First-principles data

Formula, Symmetry, System, Functional, Remark, Result
Li4InAsO6, C2, Mo on As's site, HSE06, -, transition level ε(+/0) measured from the VBM 2.61 eV; transition level ε(+/0) measured down from the CBM 2.28 eV; transition level ε(0/-) measured from the VBM 3.45 eV; transition level ε(0/-) measured down from the CBM 1.44 eV; transition level ε(-/2-) measured from the VBM 4.36 eV; transition level ε(-/2-) measured down from the CBM 0.54 eV
Nb5B6, Cmmm, "(021) surface, ending in Nb over Nb, Nb and B and, on the other side, ending in Nb over Nb and B", r²SCAN, -, averaged surface energy E_surf 4.01 J m-2; mean tensile surface stress τ (in-plane average) 3.6 N/m
strontium stannate, Cmcm, "nickel replacing tin, under the most favorable growth conditions for the defect", r2SCAN with HSE06 band edges, further charges may be stable, formation energy at the VBM for charge state +1 0.78 eV; formation energy at the VBM for charge state 0 1.79 eV; formation energy at the VBM for charge state -1 3.96 eV; formation energy at the VBM for charge state -2 6.62 eV
Mg₄Se₃S, Pmn2₁, sulfur vacancy, HSE06, further charges may be stable, transition level ε(2+/0) measured from the VBM 2.04 eV; transition level ε(2+/0) measured down from the CBM 1.82 eV
HfO2, Pca21, Zr on Hf's site next to Zr on Hf's site, HSE06, -, "binding energy of the complex (Zr_{Hf}× + Zr_{Hf}× -> (Zr_{Hf}-Zr_{Hf})×, isolated defects minus complex) 0.00 eV; binding energy of the complex (Zr_{Hf}′ + Zr_{Hf}× -> (Zr_{Hf}-Zr_{Hf})′, isolated defects minus complex) 0.14 eV"
ZnCu₂SiTeS₃, Cm, magnesium replacing copper, r2SCAN with HSE06 band edges, further charges may be stable, transition level ε(+/-) measured from the VBM 1.70 eV; transition level ε(+/-) measured down from the CBM 0.14 eV
Mo₂ScTlO₈, P3̄m1, "(101̄2) surface, outermost layer O, subsurface O, from the bulk band edges", HSE06, -, electron affinity χ 3.8 eV
B3 magnesium sulphide, -, "(100) surface, outermost layer half a plane of Mg, subsurface S, from the bulk band edges", HSE06, -, ionisation energy 6.2 eV
AlGaO₃, R32, gallium self-interstitial, HSE06, -, transition level ε(3+/+) measured from the VBM 4.44 eV; transition level ε(3+/+) measured down from the CBM 1.59 eV
BaSr2GaO4F, I4/mcm, "(112) surface, ending in half a plane of Ga2F2 over O, from the bulk band edges", r²SCAN, -, ionisation energy 5.2 eV
KSi2P3, C2/c, "(11-1) surface, ending in 2 P over Si and 2 P", r²SCAN, -, surface energy 0.7 J m-2
4H-silicon carbide, -, "silicon vacancy, position 2a, x/a = 0, y/b = 0, z/c = 0", HSE06, -, transition level ε(2+/+) measured from the VBM 1.38 eV; transition level ε(2+/+) measured down from the CBM 1.76 eV; transition level ε(-/2-) measured from the VBM 2.39 eV; transition level ε(-/2-) measured down from the CBM 0.75 eV; transition level ε(2-/3-) measured from the VBM 2.75 eV; transition level ε(2-/3-) measured down from the CBM 0.39 eV
GaRhSr, P4/nmm, "(001) surface, outermost layer Sr, subsurface Ga", r²SCAN, -, outward relaxation of surface Sr atoms relative to the slab center 0.00 Å
C₃H₅NO₂SZn, P2₁2₁2₁, "neutral nitrogen vacancy, N-rich conditions", r2SCAN+rVV10, -, formation energy without structural relaxation 7.54 eV; Δμ_tot 1 Bohr magnetons
IrAl₂In₂Ba₅O₁₃Cl, P6₃/mmc, "(112̄0) surface, outermost layer 4 O, subsurface Ba₅In₂Al₂IrO₅Cl", r²SCAN, -, directionally averaged tensile surface stress 0.7 N/m
bixbyite yttrium(III) oxide, -, interstitial platinum atom, DD-RSH-CAM, further charges may be stable, transition level ε(2-/3-) measured down from the CBM 0.30 eV